Simulation summary

Crystal & Space group & Functional & E(VB) − E(VB−1) [eV] \\
\hline
TlBa2O3Br & P4/nmm & r2SCAN & 0.00 \\
LiCdPSe4 & I-4, tetragonal & r2SCAN+rVV10 & 0.49 \\
Zn4As2Se & Cmcm, orthorhombic & r2SCAN & 0.22 \\
CaMg3SiN4 & I41/a, tetragonal & r2SCAN & 0.00 \\
BaPbAl4O8 & Imm2, orthorhombic & r2SCAN & 0.62 \\
RbPbYCl6 & P-31c & r2SCAN+rVV10 & 0.00 \\
C14H14Cl2N2OZn & P-1 & r2SCAN+rVV10 & 0.49 \\
BaSrAg2Se2F2 & P4mm & r2SCAN & 0.00 \\
Sr3AlSb3 & Pnma, orthorhombic & r2SCAN+rVV10 & 0.03 \\
C6H8BrN & Pnma, orthorhombic & r2SCAN+rVV10 & 0.00 \\
CsSc3F10 & Pmma, orthorhombic & r2SCAN & 0.00 \\
Na2SnS2F2 & C2/m, monoclinic & r2SCAN & 0.18 \\
Tl3Pr2AcS6 & C2/m, monoclinic & r2SCAN+rVV10 & 1.05 \\
Ge(BF4)2 & C2/m & r2SCAN+rVV10 & 0.81 \\
C2H10Cr2N2O7 & C2/c, monoclinic & r2SCAN+U+rVV10 & 0.00 \\
SrBiBS4 & C2/m, monoclinic & r2SCAN+rVV10 & 0.42 \\
Na2PO3F & P212121 & r2SCAN & 0.00 \\
Ba2SrBi2 & Ibam, orthorhombic & r2SCAN+rVV10 & 0.17 \\
LiAg3HfTe4 & P-43m, cubic & r2SCAN+rVV10 & 0.00 \\
C18H7F5 & C2/c, monoclinic & r2SCAN+rVV10 & 0.00 \\
FrRb2I3 & P-3m1 & r2SCAN+rVV10 & 0.00 \\
K3LaCl6 & P21/c & r2SCAN+rVV10 & 0.00 \\
In2SnO5 & Cmcm, orthorhombic & r2SCAN & 0.05 \\
C12H10Na2O6P2 & C2/c, monoclinic & r2SCAN+rVV10 & 0.00 \\
C7H14CdN2O11P2 & P-1, triclinic & r2SCAN+rVV10 & 0.08 \\
Sn2Ge2O7 & P-1 & r2SCAN & 0.02 \\
KBeGaAs2 & C2/m, monoclinic & r2SCAN & 0.00 \\
LaWN3 & Pmc21, orthorhombic & r2SCAN & 0.27 \\
C13H20O4 & C2, monoclinic & r2SCAN+rVV10 & 0.06 \\
AgZnInSe3 & Cm, monoclinic & r2SCAN+rVV10 & 0.37 \\
(NH4)2SO4 & Pnma, orthorhombic & r2SCAN+rVV10 & 0.00 \\
BaSrAgSb & F-43m & r2SCAN+rVV10 & 1.53 \\